Calculated properties

[r2SCAN+rVV10] Heusler AlNi2Sc(110) slab, 4.2 Å thick film: work function = 3.59 eV
[hybrid DFT (HSE06)] Mo2C in P-31m, (10-10) surface, 18.0 Å film: work function = 4.48 eV; vs measured: Mo2C (phase not stated): work function 4.74 eV
[DFT (PBEsol)] YbNi4P2 in P42/mnm, (001) surface, 8.8 Å film: work function = 4.21 eV
[optB88-vdW] GaRuMg, slab cut parallel to the (110) plane, thickness ≈ 14 Å, Sn substituted for the outermost Ga: work function = 4.18 eV